tetragonal K4PtNiH4(1 1 0) surface (#123), slab thickness = 5.7 Å
functional: PBEsol
surface energy per unit area: 0.23 J/m²

3C-SiC(1 1 0) surface (#216), H-terminated 10.8 Å slab
functional: PBE
ionization potential: 5.08 eV

orthorhombic CdInAlO4 (#74)
functional: PBE
remark: doubtful
reciprocal of the direction-averaged inverse hole effective mass: 1.441 mₑ

Al2NP (P3m1)
functional: PBE+D3
remark: doubtful: it includes the strain energy of another functional's geometry
formation enthalpy: -0.70 eV per atom

monoclinic Hf3ZrTi2N6(1 0 0) surface (#12), slab thickness = 14.1 Å
functional: r2SCAN
surface energy per unit area: 2.96 J/m²

tetragonal TiN (#139), Sn_Ti, biaxial ε_∥ = +2.25% on (001), doping level 1/16
functional: PET-OMat-S (machine-learned potential)
substitution energy: 6.17 eV

rhombohedral AlBAsSb(11-20) surface (#160), slab thickness = 7.8 Å
functional: PBE
ionization potential: 4.96 eV

cubic Mg3As2 (#224)
functional: PET-OMat-S (machine-learned potential)
formation enthalpy: -0.45 eV per atom
observed: Mg3As2 (phase not stated): formation enthalpy -371.5 kJ/mol (298 K)

monoclinic Pb3ZrTi2O9 (#8), N_O (site 3 of 6), 1/18 substitution
functional: SevenNet-l3i5 (machine-learned potential)
substitution energy: 4.55 eV

orthorhombic Co2PtAl(1 1 0) surface (#47), slab thickness = 8.5 Å
functional: PBE
vacuum work function: 4.68 eV

orthorhombic Ti2CrN3(0 1 0) surface (#71), slab thickness = 8.3 Å
functional: optB86b-vdW
electronic density of states near the Fermi level (within about 0.2 eV): 0.393 states/eV per atom
spin polarisation near the Fermi level: -22.45 %
maximum local spin moment: 2.585 μ_B

NaMoO2 (R-3m), (11-20) surface, 4.2 Å film
functional: PBE
electronic density of states near the Fermi level (within about 0.2 eV): 0.596 states/eV per atom

monoclinic Sb4Se3Te3(0 1 0) surface (#12), slab thickness = 4.1 Å
functional: PBEsol
nearest-neighbor distance averaged over all atoms: 2.642 angstrom
z_max − z_min of the slab's atomic positions: 4.376 angstrom
smallest interatomic separation: 2.549 angstrom

Li2TaNbO6 (R3)
functional: PBEsol
cell length a: 5.134 angstrom
c lattice constant: 13.79 angstrom
D_calc: 6.073 g/cc
nearest-neighbor distance averaged over all atoms: 1.931 angstrom
average distance between Li and its 6 nearest neighbours: 2.150 angstrom

NaCl-type LaSe
functional: PBE
electronic density of states near the Fermi level (within about 0.4 eV): 0.625 states/eV per atom

monoclinic BeZnSTe(0 1 0) surface (#8), slab thickness = 7.7 Å
functional: HSE06@PBE
calculated direct band gap: 3.322 eV

tetragonal Be3MgO4 (#121), Ga_Mg, 1/8 substitution
functional: HSE06
calculated largest energy gap near the Fermi level: 5.622 eV
calculated gap between the highest occupied and lowest unoccupied levels: 1.071 eV
total spin moment m_s of the cell: 1 μ_B
maximum local spin moment: 0.137 μ_B

CaCl2-type TiO2, at a (100) biaxial strain of -1.5%
functional: HSEsol
calculated largest energy gap near the Fermi level: 3.370 eV
calculated gap between the highest occupied and lowest unoccupied levels: 3.370 eV
observed: unstrained TiO2 (anatase, I41/amd): band gap 3.2 eV (bulk value)

tetragonal CuSnO2 (#99)
functional: LDA
remark: doubtful: it relaxed to a cell whose proportions differ from the given one's by over 8%
electronic density of states near the Fermi level (within about 0.2 eV): 0.469 states/eV per atom
average Fermi velocity: 3.367 10⁵ m/s

orthorhombic BGaAlP3(0 1 0) surface (#44), slab thickness = 3.6 Å
functional: PBE+D3
calculated direct band gap: 1.505 eV

Sn2CGe (Pmn21), (100) surface, 7.8 Å film
functional: PBEsol
conduction band minimum below the vacuum level: 4.16 eV

L10 NiFe(1 1 0) surface, slab thickness = 3.5 Å
functional: r2SCAN
net spin moment: 1.89 Bohr magnetons per atom

C54 TiSi2(0 0 1) surface, slab thickness = 8.5 Å
functional: PBEsol
surface energy per unit area: 2.15 J/m²

Janus PtSSe (#156), 2D sheet, layer count 1
functional: rev-vdW-DF2
remark: doubtful
conduction band minimum below the vacuum level: 4.72 eV

monoclinic CsK3Se6 (#8)
functional: PBEsol
mean atomic volume: 30.7 Å^3/atom

tetragonal SnS2 (#141), P_S, 1/16 substitution
functional: HSE06
remark: doubtful
calculated largest energy gap near the Fermi level: 0.499 eV
observed: undoped SnS2 (P-3m1): band gap 2.28 eV (single crystal, 300 K, indirect, XPS and IPES)

HfZr2SnSe8 (C2/m), sheet, 1 layer
functional: LDA
conduction band minimum below the vacuum level: 5.84 eV

cubic EuF2(1 1 1) surface, slab thickness = 10.0 Å
functional: PBEsol
remark: doubtful
vacuum work function: 1.80 eV

trigonal WMoS3Se (#156), neutral V_S (site 2 of 6), 36 atoms per supercell, pure elements as reference
functional: optB88-vdW
remark: doubtful: it includes the strain energy of another functional's geometry
defect formation energy: 3.14 eV

HfSe2, Sb substituting for Hf in a sheet, 1 in 12
functional: PBEsol
vacuum work function: 5.66 eV

hexagonal Li3Mg3Hg2 (#187)
functional: PBE
remark: doubtful
electronic density of states near the Fermi level (within about 0.4 eV): 0.337 states/eV per atom

hexagonal MoSn2(0001) surface (#180), slab thickness = 9.9 Å
functional: optB88-vdW
remark: doubtful: it includes the strain energy of another functional's geometry
surface energy per unit area: 1.16 J/m²